Simulation summary

clean (110) surface of NiAl, surface Al atom (bonded to 8 Ni and 5 Al, and to N of the adsorbate; 2.0 Å below the adsorbate-free surface's top heavy atom) beside reacted NF3 (split into N (on Al and Ni) and 3 × F (on Al)), adsorbed at a surface density of 1.08 × 10¹⁴ per cm² by r2SCAN ΔSCF on r2SCAN+rVV10 geometries (remark: its lab check passed, but had no case like this; other products may be lower) -> EB(Al 2p3/2) − EB(substrate Al 2p3/2) 0.37 eV, initial-state part of BE(Al 2p3/2) − BE(substrate Al 2p3/2) 0.34 eV, core-hole screening contribution to the Al 2p3/2 BE shift relative to the substrate signal 0.03 eV
pristine β-Si3N4(0001), Al atom (bonded to 3 N of the surface) of reacted AlMe3 (split into Al (on N) and 3 × CH3 (on Si)), adsorbed at a surface density of 0.67 × 10¹⁴ per cm² by PBEsol ΔSCF on r2SCAN+rVV10 geometries (remark: not checked against measurements; the surface is metastable, as it has a lower form; other products may be lower) -> binding-energy shift ΔEB of the Al 2p3/2 level relative to Al with 3 C neighbors in gaseous Me3Al 0.83 eV
clean (110) surface of RuAl, Al atom (bonded to 2 C, and to 2 Ru of the surface) of intact adsorbed AlHMe2, adsorbed at a surface density of 1.00 × 10¹⁴ per cm² by r2SCAN ΔSCF on r2SCAN+rVV10 geometries (remark: not checked against measurements; partly dissociated, with a bond stretched by over 18%; at best metastable, as a reacted form is lower) -> core-level Al 2p3/2 binding-energy shift (relative to Al bonded to H and 2 C in gaseous AlHMe2, after adding the adsorbate-free surface's work function) -3.25 eV, initial-state part of the Al 2p3/2 shift (relative to Al bonded to H and 2 C in gaseous AlHMe2, after adding the adsorbate-free surface's work function) -0.12 eV, final-state (screening) part of the Al 2p3/2 shift (relative to Al bonded to H and 2 C in gaseous AlHMe2, after adding the adsorbate-free surface's work function) -3.13 eV
clean α-Al2O3(0001) surface, surface Al atom (bonded to 3 O, and to C of the adsorbate; 0.4 Å above the adsorbate-free surface's top heavy atom) beside intact adsorbed GaEt3, adsorbed at a surface density of 0.73 × 10¹⁴ per cm² by r2SCAN ΔSCF on r2SCAN+rVV10 geometries (remark: its lab check passed, but had no case like this; at best metastable, as a reacted form is lower) -> EB(Al 2p3/2) − EB(substrate Al 2p3/2) -0.32 eV, initial-state part of BE(Al 2p3/2) − BE(substrate Al 2p3/2) -0.46 eV, core-hole screening contribution to the Al 2p3/2 BE shift relative to the substrate signal 0.14 eV
Si(111):Cl with a single Cl on every topmost Si atom, Al atom (in C2H6Al; bonded to 2 C, and to Cl of the surface) of reacted AlMe3 (split into C2H6AlCl (with Cl from the slab, with no bond to the surface) and CH3 (on Si)), adsorbed at a surface density of 0.87 × 10¹⁴ per cm² by r2SCAN ΔSCF on r2SCAN+rVV10 geometries (remark: not checked against measurements; other products may be lower) -> binding-energy shift ΔEB of the Al 2p3/2 level relative to Al with 3 C neighbors in gaseous Me3Al -0.07 eV, initial-state part of the Al 2p3/2 shift (relative to Al bonded to 3 C in gaseous AlMe3) 1.14 eV, final-state (screening) part of the Al 2p3/2 shift (relative to Al bonded to 3 C in gaseous AlMe3) -1.21 eV
hydroxylated α-cristobalite SiO2(101) (single silanols, 4.9 OH/nm²), Al atom (in C3H9Al; bonded to 3 C, and to O of the surface) of the adsorbed product of the step O-SiMe3* + Al2Me6 → O-Al2Me5* + SiMe4 (earlier: SiMe3(NMe2) binds at O-H and loses NMe2 as HNMe2), adsorbed at a surface density of 0.61 × 10¹⁴ per cm² by PBEsol ΔSCF on r2SCAN+rVV10 geometries (remark: not checked against measurements; the product may have lower forms) -> core-level Al 2p3/2 binding-energy shift (relative to Al bonded to 4 C in gaseous Al2Me6) -0.12 eV
gaseous triisobutylaluminium (Al(iBu)3), Al atom (bonded to 3 C), isolated molecular species by RPBE ΔSCF on r2SCAN+rVV10 geometries (remark: its lab check passed, but lacked some of these elements) -> ΔBE(Al 2p3/2) vs. gas-phase AlCl3 (reference Al bonded to 3 Cl) -3.77 eV
AlN (10-10) face with all top aluminum sites singly occupied by NH2 and all top nitrogen sites singly occupied by hydrogen, Al atom (in AlBr2; bonded to 2 Br, and to 3 N of the surface) of the adsorbed product of the step N-H* + AlBr3 → N-AlBr2* + HBr, adsorbed at a surface density of 1.08 × 10¹⁴ per cm² by PBEsol ΔSCF on r2SCAN+rVV10 geometries (remark: its lab check passed, but had no case like this; the product may have lower forms) -> EB(Al 2p3/2) − EB(substrate Al 2p3/2) 1.17 eV